Formula  Space group  System  Method  E<sub>form</sub> [eV]
Co<sub>2</sub>NiTe<sub>4</sub>  I4<sub>1</sub>/amd  neutral V<sub>Co</sub> center, relative to the pure elements, supercell of 28 atoms  r²SCAN  1.3